Computed values

compound; case; theory; remark; NQCC C_Q for ¹⁷O [MHz]
low-density a-InGaZnO4 model with ρ = 5.53 g·cm⁻³; O atom (bonded to 2 In and 1 Ga at 1.84 to 2.15 Å), non-defective cell, melt-quench realization 6; LAK on r2SCAN geometries; "such values missed their lab check; a learned potential made the glass"; 4.47
non-crystalline In–Ga–Zn oxide with [In]:[Ga]:[Zn] = 10:1:1; "O atom (bonded to 4 In; 3.25 Å from the defect) at an O vacancy (charge 0; the missing O was bonded to 3 In; nearest metals In at 1.9 Å, In at 2.0 Å, In at 2.3 Å, In at 3.5 Å and In at 3.8 Å)"; LAK on r2SCAN geometries; "such values missed their lab check; a learned potential made the glass; it may ionize in a larger cell"; 2.94